First-principles data

We ran r²SCAN on Mg₂AgAu (#123) and found that its highest NQR line (Au) is 17.6 MHz.
We ran r²SCAN on Sc₂AgAu (#123) and found that its highest NQR line (Au) is 37.0 MHz.
When Pt₃AgB (#166) is calculated with r²SCAN, the highest NQR line (B) is 0.185 MHz.
We ran r2SCAN+rVV10 on CaLaP (#139) and found that its highest NQR line (La) is 2.57 MHz and its field gradient Vzz (P) is -0.62 ×10²¹ V/m².
We ran r²SCAN on HgBeSe₂ (#33) and found that its highest NQR line (Be) is 0.029 MHz.